DFT results

strontium lutetium silver oxide (Sr6Lu17AgO32) (Pm) / HSE06 / calculated band gap 4.54 eV
potassium fluoride (KF2) (I4/mmm) / PBE0 / calculated band gap 5.05 eV
strontium mercury oxide (SrHgO2) (R-3m) / an optimally tuned hybrid with spin-orbit coupling / calculated band gap 4.86 eV
Ac4NiMn2PdO12 (R-3) / r²SCAN+U / calculated band gap 0.69 eV
elpasolite K2LiScF6 / HSE06 / calculated band gap 9.49 eV
Ba3Cu2S2F4 (I4/mmm) / r²SCAN / calculated band gap 1.89 eV
CsMg2AuBi2 intermetallic (I4/mmm) / HSE06 / calculated band gap 0.54 eV
As2OS2 (Cm) / HSE06 / calculated band gap 2.67 eV